DFT results

| Crystal | Symmetry | System | Theory | Remark | Result |
|---|---|---|---|---|---|
| initially bare Si(111), with adatoms and rest atoms (2×2), after adsorbing 7.8 H per nm² | - | 1.53 nm² cell | HSE06//r²SCAN+rVV10 | a rebuilt layer, which a real surface needn't reach; r2SCAN+rVV10 missed its lab check on level shifts | E<sub>v</sub> of the slab relative to E<sub>vac</sub> -5.12 eV; CBM of the slab vs. vacuum -3.41 eV |
| the gas-phase dissociative electron attachment e⁻ + Re(OH) → Re + OH⁻ | - | - | r²SCAN-D4//ωB97X-D3(BJ) | not checked against measurements; includes a large, rough spin-orbit shift | thermochemical reaction threshold ΔE(0 K) 2.19 eV |
| Pt | #225 | - | DFT (PBEsol) | not checked against measurements | bulk ballistic conductance per unit area along [10-1] at 300 K 2.14 ×10¹⁵ S/m² |
| Cl transfer from adsorbed cyclo[C(CH<sub>2</sub>CH<sub>3</sub>)(SiCl)CHCHCHCH] to the Si-terminated IrSi(011) surface (indexed with b < a < c) to form adsorbed cyclo[C(CH<sub>2</sub>CH<sub>3</sub>)(Si)CHCHCHCH] | - | - | harmonic transition-state theory on optB88-vdW//rev-vdW-DF2 | the same calculation in rev-vdW-DF2 missed its lab check on barriers; the saddle has no imaginary mode on a rigid slab | log10 of the rate constant of the forward reaction in s⁻¹ at 200 °C 10.6; log10 of the rate constant of the forward reaction in s⁻¹ at 300 °C 11.0; log10 of the rate constant of the forward reaction in s⁻¹ at 400 °C 11.2; 300 °C reverse rate constant per site at unit coverages, log10(k/s⁻¹) 10.3 |
| amorphous SiO<sub>2</sub> with 4.1 OH/nm² | - | reaction O-H* + Ru(PhEt)(Et-chd) → O-Ru(PhEt)(Et-chd·H)* (Ru(PhEt)(Et-chd) = (1-ethyl-1,4-cyclohexadiene)(ethylbenzene)ruthenium), 10 Pa gas pressure, 1.45 nm² cell | transition-state theory on HSE06-D3(BJ)//r²SCAN+rVV10 | r2SCAN+rVV10 missed its lab check on sticking probabilities; a higher saddle may lie on the way; a lower path may exist; an approximate top, which may be no true saddle; one patch of a glass that a learned potential made; the adsorbed and transition states count from slightly different forms of the surface; the slab has a lower form | Arrhenius activation energy at 250 °C, relative to the adsorbed state 0.55 eV; log10 of the forward rate constant from the adsorbed state (s⁻¹) at 250 °C 7.4; log10 of the forward rate per site in s⁻¹ at 250 °C, ignoring the reverse reaction 3.9 |
| initially bare NiSi(010), in the setting Pnma, whose b is the shortest axis, after adsorbing 7.1 Br per nm² | - | removal of one surface atom as Ni(g), 1.13 nm² cell | RPBE//r²SCAN+rVV10 | not checked against measurements; a rebuilt layer, which a real surface needn't reach; an upper bound; the starting surface has a lower form | lowest-energy removal cost among the sites examined, any ligands taken off the surface 4.86 eV |
| clean Ge(001)-2×1, with its top layer of Si | - | reaction Ge2H6(g) → GeH3* + GeH3* (dissociative adsorption; the two halves go to facing atoms of two dimer rows) at whichever two nearby dimer atoms give the lowest path (bare Si and bare Si), 2.56 nm² cell | r²SCAN+rVV10 | - | zero-point energy correction to the activation energy from the adsorbed state -0.01 eV; ZPE correction to the transition state energy, referenced to the separated reactants 0.00 eV; zero-point energy correction to the adsorption energy before reaction 0.01 eV |
| the gas-phase dissociative electron attachment e⁻ + BH(OH) → B(OH) + H⁻ | - | - | B2GP-PLYP-D3(BJ)//ωB97X-D3(BJ) | not checked against measurements | thermochemical reaction threshold ΔE(0 K) 1.88 eV |
| gas-phase reaction Mg(nPr)Cl → MgCl + nPr | - | - | CCSD(T)//PBE0-D3(BJ) | not checked against measurements | DH_298 (bond dissociation enthalpy) 245.3 kJ mol⁻¹ |
| hydroxylated m-ZrO<sub>2</sub>(-111) slab carrying 4.5 bridging OH per nm² | - | reaction O-[C6H11]* + Ru(EtCp)2 → O-Ru(EtCp)* + [C6H11]EtCp (Ru(EtCp)2 = bis(ethylcyclopentadienyl)ruthenium) at a full inhibitor layer of 3-hexyne (bound by hexyne + H* → C6H11*; 3.0 per nm²), less one molecule per cell,, 10 Pa gas pressure, 1.33 nm² cell | transition-state theory on r²SCAN+rVV10 | not checked against measurements; from a constrained structure, not a true saddle; other bonds change too; the reference layer relaxed to a lower form; the separated products may be too high; with estimated vibrations | log10 of the site-normalised net rate (s⁻¹) at 150 °C, parallel reactions not considered -33.2; log10 of the site-normalised net rate (s⁻¹) at 250 °C, parallel reactions not considered -27.2; log10 of the site-normalised net rate (s⁻¹) at 350 °C, parallel reactions not considered -23.1 |
| Mo((CH<sub>3</sub>)<sub>3</sub>CN)2(N(CH<sub>3</sub>)<sub>2</sub>)2/H<sub>2</sub> thermal ALD process for Mo on Mo(321) | - | doses: 10 Pa for 2 s then 100 Pa for 10 s, with 5 s purges | a mean-field microkinetic model on RPBE//rev-vdW-DF2 (worse than guessing on published processes) | this model missed its lab check; every site acts as a step edge in the model; the model has no sink for the precursor's carbon, so any that stays limits growth; saturation is unsure, as dense layers rebuild the surface; no growth of Mo; that may be false, as this functional puts deposition too far uphill | net per-cycle Mo growth at 200 °C 0.00 atoms/nm²; net per-cycle Mo growth at 300 °C 0.00 atoms/nm²; net per-cycle Mo growth at 400 °C 0.00 atoms/nm² |
| clean 2×1 Si(001) with all top-layer sites occupied by arsenic | - | reaction Sb (adatom) + As (top layer) → Sb (top layer) + As (adatom) (incorporation of an adatom), lateral cell area of 2.36 nm² | r²SCAN+rVV10 | - | mean length of the bonds between the antimony adatom and neighbouring substrate atoms 2.64 Å; avg. Sb-host bond distance (top-layer site) 2.62 Å |
| elementary step *AlH<sub>3</sub>(N(CH<sub>3</sub>)<sub>3</sub>) → *AlH<sub>3</sub> + *N(CH<sub>3</sub>)<sub>3</sub> on the (111) surface of nickel | - | - | RPBE//rev-vdW-DF2 | this method puts whole depositions too far uphill | Δ<sub>r</sub>E for separately adsorbed species 1.15 eV |
| amorphous InGaZnO<sub>4</sub> with a low mass density of 4.75 g cm⁻³ | - | O atom (neighbours Ga at 1.92 Å (which has 3 O), Zn at 2.09 Å (4 O), In at 2.22 Å (4 O), In at 2.25 Å (5 O); 2.49 Å from the defect) at an O vacancy holding one H (charge +1; as H on metal; the missing O was bonded to 2 In and 1 Ga; nearest metals Ga at 1.7 Å, In at 2.0 Å, In at 2.4 Å, Ga at 3.3 Å and Zn at 3.8 Å) | HSE06 on r²SCAN geometries | such values missed their lab check; a learned potential made the glass | C_Q (e²qQ/h) of ¹⁷O 3.47 MHz; electric field gradient asymmetry parameter 0.57 |
| hydrogen interstitial (H_i) in a-In-Ga-Zn-O with In:Ga:Zn = 1:1:2 | - | structure 2, 162 atoms per cell | HSE06 (relaxed in HSE06) | a learned potential made the glass; the activation energy is too high, to judge by measurements | long-range migration barrier from the lowest-energy site, charge state +1 1.18 eV |
| reaction Ta((CH3)3CN)(N(CH3)2)3* → Ta((CH3)3CN)(N(CH3)2)2* + N(CH3)2* on Si-terminated TaSi2(10-12) | - | - | RPBE//rev-vdW-DF2 | the reactant is unbound in this method, so this means little | activation barrier relative to the adsorbed reactant 0.73 eV |
| gaseous Al(OEt)3 | - | - | PBE0-D3(BJ) | - | d_Al-O (central atom-ligand bond) 1.681 Å; IAO partial charge of the central Al atom 1.46 e; Q<sub>Bader</sub> of the central Al 2.52 e |
| a 3-atom Cu cluster on TiN(111), with a full layer of F in the places of the next N | - | unreacted with the surface | r²SCAN+rVV10 | this method missed its lab check; an idealized termination | energy of the heaped or upright form less the flat-lying form -0.40 eV |
| HfSiO4 | I41/amd | Sn on Hf's site | r²SCAN with HSE06 band edges | a further charge may be stable | most positive stable charge state 0.00 e; q<sub>min</sub> (lowest stable charge state) -2 e |
| a-Ga<sub>2</sub>O<sub>3</sub> | - | O atom (bonded to 3 Ga; 3.89 Å from the defect) at an O vacancy (charge +2; the missing O was bonded to 2 Ga; nearest metals Ga at 2.4 Å, Ga at 2.7 Å, Ga at 3.0 Å, Ga at 3.3 Å and Ga at 3.5 Å) | HSE06 on r²SCAN geometries | such values missed their lab check; a learned potential made the glass | C_Q (e²qQ/h) of ¹⁷O 5.32 MHz |
| gas-phase reaction Rh(cod)Cp → Rh(cyclo[CH2CH2CHCHCH2CHCHCH]) + CpH | - | cod: 1,5-cyclooctadiene | r²SCAN+rVV10//PBE0-D3(BJ) | the same calculation in ωB97M-V missed its lab check on main-group barriers; the saddle lies below the separated products | activation enthalpy at 298 K (one step) 311.8 kJ mol⁻¹ |
| β-ZrF<sub>4</sub>(100) surface | - | reaction Zr(HCOO)* + 3 F* → Zr vacancy + ZrF3(HCOO)(g) at a top Zr atom (originally bonded to 6 F), A = 1.54 nm² per surface cell | HSE06-D3(BJ)//r²SCAN+rVV10 | not checked against measurements | energy cost of releasing the etch product from the surface into the gas phase 3.80 eV |
| sinoite (Si<sub>2</sub>N<sub>2</sub>O) | - | F<sub>O</sub>-Va<sub>N</sub> associate, charge +1, spin 1/2, about C1 symmetry, nucleus: Si with 2 N at 1.72 to 1.73 Å, 2.65 Å from the atom with the most spin | HSE06 hybrid DFT | this charge is never the stable one | net unpaired spin inside the atomic Voronoi polyhedron 0.191 electrons; net s-electron spin within the atom's projector augmented-wave sphere -0.010 electrons; local p-channel spin population (PAW-sphere projection) 0.046 electrons; integrated d spin density inside the atomic PAW sphere 0.032 electrons |
| C5H4C2H5 adsorbate layer on the ruthenium (10-11) surface | - | lateral cell area: 0.93 nm² | rev-vdW-DF2 | - | Φ(θ = 1.1 nm⁻²) 3.94 eV; mean net charge per adsorbate from Bader analysis, coverage 1.1 per nm² -0.52 e; Φ(θ = 2.2 nm⁻²) 3.72 eV; mean net charge per adsorbate from Bader analysis, coverage 2.2 per nm² -0.65 e; Φ(θ = 3.2 nm⁻²) 3.41 eV; mean net charge per adsorbate from Bader analysis, coverage 3.2 per nm² -0.69 e |
| a 5-atom W cluster on Ir(111) | - | lowest form found, unreacted with the surface | r²SCAN+rVV10 | this method missed its lab check | binding energy per atom relative to isolated adatoms (positive = bound) 0.34 eV; detachment energy of one atom to an isolated adatom 0.76 eV; E<sub>f</sub>/atom, referenced to the bulk metal 1.35 eV; cohesive energy per atom of the adsorbed cluster, including its bonding to the surface, vs. free atoms (positive = bound) 7.00 eV; fragmentation energy, N → 3 + 2 atoms, both fragments adsorbed 1.19 eV |
| free pair of neutral aluminum and gold atoms | - | interaction energy as a fraction of the bare internuclear repulsion, lowest state identified | scalar-relativistic r²SCAN | not checked against measurements | ratio of the interatomic potential to the unscreened nuclear Coulomb repulsion at 0.25 Å 0.163; ratio of the interatomic potential to the unscreened nuclear Coulomb repulsion at 0.3 Å 0.125; ratio of the interatomic potential to the unscreened nuclear Coulomb repulsion at 0.35 Å 0.0984; ratio of the interatomic potential to the unscreened nuclear Coulomb repulsion at 0.4 Å 0.0785; ratio of the interatomic potential to the unscreened nuclear Coulomb repulsion at 0.45 Å 0.0630; ratio of the interatomic potential to the unscreened nuclear Coulomb repulsion at 0.5 Å 0.0507 |
| H-transfer step from adsorbed CH<sub>3</sub>CCH to the W(110) surface, CH<sub>3</sub>CCH* → CH<sub>2</sub>CCH* + H* | - | - | optB88-vdW//rev-vdW-DF2 | not checked against measurements | Δ<sub>r</sub>E for separately adsorbed species 0.15 eV |
| β-Si<sub>3</sub>N<sub>4</sub>(0001) surface with 6.0 NH<sub>2</sub>/nm² and 6.0 NH/nm² | - | reaction N-H* + AlMe3 → N-AlMe2* + CH4 (first ligand exchange), lateral cell area of 1.50 nm² | r²SCAN+rVV10 | - | R(H-C) in the transition-state geometry, new bond 1.44 Å; R(Al-N) in the transition-state geometry, new bond 1.91 Å; TS bond length of the N–H bond that is cleaved 1.35 Å; TS bond length of the Al–C bond that is cleaved 2.18 Å; lower bound on ν<sub>imag</sub> at the transition state 1374 cm-1 |
| the gas-phase reaction WO2(NMe2)2 → WO2(NMe2) + NMe2 | - | - | a collision-limit estimate on ωB97M-V//PBE0-D3(BJ) | not checked against measurements | upper bound on log10(k∞/s⁻¹) at 200 °C -19.6; upper bound on log10(k∞/s⁻¹) at 300 °C -12.6; upper bound on log10(k∞/s⁻¹) at 400 °C -7.8 |
| the aqueous cleavage of the Si-Cl bond of Si(OSiH3)2(OH)-Cl (a cluster model of SiO2 with leftover Cl) by HF2⁻ | - | 3 further explicit waters, etchant at 1 mol/L, direct path with no adduct | r²SCAN-D4/SMD//B3LYP-D4 | this method missed its lab check | maximum Gibbs energy rise from the reactants or any minimum to a later transition state at 25 °C 35.4 kJ mol⁻¹; base-10 logarithm of the per-bond Eyring rate in s⁻¹ at 25 °C and an etchant concentration of 1 mol L⁻¹ 6.6 |
| aminated (001) facet of monoclinic HfO<sub>2</sub> with bridge sites occupied by NH<sub>2</sub> at 3.8 groups/nm² and OH at 3.8 groups/nm² | - | inhibitor layer of aniline (bound by aniline + NH2* → C6H6N* + NH3), slab cell with a surface area of 1.06 nm² | rev-vdW-DF2//r²SCAN+rVV10 | r2SCAN+rVV10 missed its lab check on layers' densities and losses; the slab has a lower form | maximum coverage before sites run out or added molecules gain over 0.5 eV less than the first 3.8 molecules per nm² |
| a bilayer of α-In2Se3 (fourfold side up) on α-In2Se3 (fourfold side down) in AbBcA BaCcB stacking | - | sites lettered from the bottom, anions in capitals | HSE06-D3(BJ) on r²SCAN+rVV10 geometries | not checked against measurements; a layer's own planes slip at some shifts, so it may keep its form only by symmetry | potential step (top vacuum minus bottom vacuum) 13.2 mV |